monoclinic (P21/c) Hf0.5Zr0.5O2 with Al on 3.12% of the cation sites, Gd on 3.12% of the cation sites and compensating vacancies on 1.56% of the O sites, stress-free, one quasi-random Hf15Zr15AlGdO63 cell | GGA-PBEsol (remark: not checked against measurements) | ΔE relative to the polar Pca2_1 phase -52.0 meV per formula unit
nonpolar Pbcn phase of Hf₀.₅Zr₀.₅O₂ with 6.25% cation-site Sc and 3.12% anion-site Cl substitution, stress-free, one quasi-random Hf15Zr15Sc2O62Cl2 cell | r²SCAN (remark: not checked against measurements) | ΔE relative to the polar Pca2_1 phase 14.4 meV per formula unit
P21/c polymorph of ZrO₂ with an overall cation-site Al occupancy of 12.5%, a compensating O-site vacancy fraction of 3.12% and the dopants ordered to fill contiguous cation planes one at a time, perpendicular to the polar polymorph's c axis, stress-free, Zr28Al4O62 cell | DFT-LDA (remark: not checked against measurements; the polar phase is strongly distorted; the monoclinic phase is strongly distorted) | ΔE relative to the polar Pca2_1 phase -12.4 meV per formula unit
monoclinic (P21/c) HfO2 with Y on 6.25% of the cation sites and H on 3.12% of the anion sites, stress-free, one quasi-random Hf30Y2O62H2 cell | r²SCAN+rVV10 (remark: not checked against measurements) | ΔE relative to the polar Pca2_1 phase -36.1 meV per formula unit
tetragonal P42/nmc ZrO₂ co-doped with Nb on 6.25% of cation sites and N on 3.12% of anion sites, stress-free, one quasi-random Zr30Nb2O62N2 cell | DFT-LDA (remark: the same calculation in r2SCAN+rVV10 missed its lab check) | ΔE relative to the polar Pca2_1 phase 10.8 meV per formula unit
antipolar orthorhombic (Pbca) ZrO2 with Ga on 3.12% of the cation sites and V on 3.12% of the cation sites, stress-free, one quasi-random Zr30GaVO64 cell | DFT-LDA (remark: not checked against measurements) | ΔE relative to the polar Pca2_1 phase -6.3 meV per formula unit
Ag-substituted m-phase HfO₂ (P21/c) with an Ag cation fraction of 6.25% and a compensating O-vacancy fraction of 4.69%, stress-free, one quasi-random Hf30Ag2O61 cell | DFT-LDA (remark: not checked against measurements) | ΔE relative to the polar Pca2_1 phase -43.3 meV per formula unit
La/Gd co-doped Hf₀.₅Zr₀.₅O₂ (6.25/6.25 cat.%, antipolar o-phase, Pbca) with 3.12% of its O sites vacant for charge balance, stress-free, one quasi-random Hf14Zr14La2Gd2O62 cell | r²SCAN+rVV10 (remark: not checked against measurements) | ΔE relative to the polar Pca2_1 phase -1.1 meV per formula unit
Na-substituted m-phase Hf₀.₅Zr₀.₅O₂ (P21/c) with a Na cation fraction of 6.25% and a compensating O-vacancy fraction of 4.69%, stress-free, one quasi-random Hf15Zr15Na2O61 cell | GGA-PBEsol (remark: not checked against measurements) | ΔE relative to the polar Pca2_1 phase -53.8 meV per formula unit
Ca,Mo co-doped antipolar orthorhombic Pbca ZrO₂ with 6.25% Ca and 6.25% Mo on the cation sites, stress-free, one quasi-random Zr28Ca2Mo2O64 cell | DFT-LDA (remark: not checked against measurements) | ΔE relative to the polar Pca2_1 phase -10.5 meV per formula unit
antipolar orthorhombic (Pbca) ZrO2 with La on 12.5% of the cation sites and Mo on 6.25% of the cation sites, stress-free, one quasi-random Zr26La4Mo2O64 cell | DFT-LDA (remark: not checked against measurements) | ΔE relative to the polar Pca2_1 phase 0.4 meV per formula unit
non-polar orthorhombic (Pbcn) ZrO2 with Se on 6.25% of the anion sites, stress-free, Zr32O60Se4 cell | r²SCAN (remark: not checked against measurements) | ΔE relative to the polar Pca2_1 phase 11.9 meV per formula unit